Computed values

crystal; space group; system; functional; remark; result
bixbyite indium oxide; -; H interstitial next to Si at the In position, charge +2, on the In site with 6 O at 2.13 to 2.23 Å; r2SCAN; such values missed their lab check, which had only other elements; "initial-state In 3d core-level binding-energy shift relative to the perfect crystal (single atom 2.3 Å from the defect center, lower value of the 2 inequivalent sites at that distance) 0.78 eV; initial-state ΔEB(In 3d) w.r.t. perfect crystal (one atom at r = 2.3 Å from defect center, higher-valued of 2 site types at this r) 0.98 eV; In 3d binding energy shift relative to defect-free bulk in the initial-state approximation (single atom 2.4 Å from the defect centre) 1.00 eV; In 3d binding energy shift relative to defect-free bulk in the initial-state approximation (single atom 4.0 Å from the defect centre) 0.91 eV; In 3d binding energy shift relative to defect-free bulk in the initial-state approximation (single atom 4.4 Å from the defect centre) 0.51 eV; In 3d binding energy shift relative to defect-free bulk in the initial-state approximation (single atom 4.5 Å from the defect centre) 0.47 eV"
IGZO (InGaZnO₄); No. 10; H interstitial next to the Zn vacancy, Ga and Zn ordered in rows, charge -1; r2SCAN; such values missed their lab check, which had only other elements; "In 3d ΔBE (initial state, defective minus perfect crystal, 3-atom average at 3.2 Å from the defect center) -0.05 eV; Zn 2p ΔBE (initial state, defective minus perfect crystal, 2-atom average at 3.3 Å from the defect center) -0.44 eV; Ga 2p ΔBE (initial state, defective minus perfect crystal, 2-atom average at 3.4 Å from the defect center) -0.49 eV; Zn 2p binding energy shift relative to defect-free bulk in the initial-state approximation (single atom 3.4 Å from the defect centre) -0.58 eV; Ga 2p ΔBE (initial state, defective minus perfect crystal, 2-atom average at 3.5 Å from the defect center) -0.63 eV"